Computed values

r²SCAN-D4//ωB97X-D3(BJ) run on gaseous Re(OH)2, name: dihydroxorhenium (remark: not checked against measurements; includes a large, rough spin-orbit shift; a ground state's spin is unsure) finished: vertical IE = 7.96 eV, AEA = 0.77 eV
ωB97M-V//ωB97X-D3(BJ) run on gaseous GaH(OMe)2, name: hydridodimethoxogallium (remark: not checked against measurements) finished: vertical IE = 10.01 eV, adiabatic ionization potential with rearrangement of the cation = 8.82 eV, AEA = 0.36 eV, VDE (anion) = 1.52 eV
ωB97M-V//ωB97X-D3(BJ) run on gaseous InCl2(NH2), name: amidodichloroindium (remark: not checked against measurements) finished: vertical IE = 10.24 eV, AIE = 9.37 eV, vertical electron affinity (VEA) = 0.45 eV, AEA = 1.75 eV, VDE (anion) = 3.00 eV
CCSD(T)//ωB97X-D3(BJ) run on gaseous CoCp, name: (cyclopentadienyl)cobalt finished: vertical IE = 6.82 eV, AIE = 6.86 eV
PBE0-D3(BJ)//ωB97X-D3(BJ) run on gaseous WH4, name: tungsten tetrahydride (remark: not checked against measurements) finished: vertical IE = 8.95 eV, AIE = 8.94 eV, vertical electron affinity (VEA) = 0.58 eV, AEA = 0.96 eV, VDE (anion) = 1.38 eV
r²SCAN-D4//ωB97X-D3(BJ) run on gaseous Ge(dmamp), name: (1-dimethylamino-2-methyl-2-propoxo)germanium (remark: not checked against measurements) finished: vertical IE = 5.47 eV, AIE = 5.24 eV, AEA (anion rearranges) = 0.26 eV, vertical detachment energy of the rearranged anion = 1.04 eV
PBE0-D3(BJ)//ωB97X-D3(BJ) run on gaseous InCl(OiPr), name: chloro(isopropoxo)indium (remark: not checked against measurements) finished: vertical IE = 8.33 eV, vertical electron affinity (VEA) = 2.16 eV, AEA = 2.85 eV, VDE (anion) = 3.29 eV
ωB97M-V//ωB97X-D3(BJ) run on gaseous AgCl(PMe3), name: chloro(trimethylphosphine)silver (remark: not checked against measurements) finished: vertical IE = 9.02 eV, AIE = 8.66 eV
CCSD(T)//ωB97X-D3(BJ) run on gaseous AlMeI, name: iodo(methyl)aluminium (remark: not checked against measurements) finished: vertical IE = 7.50 eV, vertical electron affinity (VEA) = 1.34 eV, AEA = 1.85 eV, VDE (anion) = 2.21 eV
B2GP-PLYP-D3(BJ)//ωB97X-D3(BJ) run on gaseous ZnH(NEtMe), name: (ethylmethylamido)hydridozinc (remark: not checked against measurements) finished: vertical IE = 7.66 eV, AIE = 7.46 eV
B2GP-PLYP-D3(BJ)//ωB97X-D3(BJ) run on gaseous AlCl(SH), name: chloro(sulfanyl)aluminium (remark: not checked against measurements) finished: vertical IE = 8.33 eV, AIE = 7.45 eV, vertical electron affinity (VEA) = 1.58 eV, AEA = 2.06 eV, VDE (anion) = 2.46 eV
ωB97M-V//ωB97X-D3(BJ) run on gaseous AlF3(NHMe2), name: (dimethylamine)trifluoroaluminium (remark: not checked against measurements) finished: vertical IE = 12.23 eV, AIE (cation is a loosely bound fragment complex) = 9.70 eV
B2GP-PLYP-D3(BJ)//ωB97X-D3(BJ) run on gaseous BHF, name: fluorohydridoboron (remark: not checked against measurements) finished: vertical IE = 9.22 eV, vertical electron affinity (VEA) = -0.12 eV, AEA = 0.17 eV, VDE (anion) = 0.50 eV
B2GP-PLYP-D3(BJ)//ωB97X-D3(BJ) run on gaseous CH2F2, name: difluoromethane finished: vertical IE = 13.26 eV, AIE = 12.52 eV
CCSD(T)//ωB97X-D3(BJ) run on gaseous Si(NEt2), name: (diethylamido)silicon (remark: not checked against measurements) finished: vertical IE = 6.32 eV, AIE = 6.11 eV
B2GP-PLYP-D3(BJ)//ωB97X-D3(BJ) run on gaseous PMe2(NHMe), name: dimethyl(methylamino)phosphine (remark: not checked against measurements) finished: vertical IE = 8.45 eV, AIE = 7.22 eV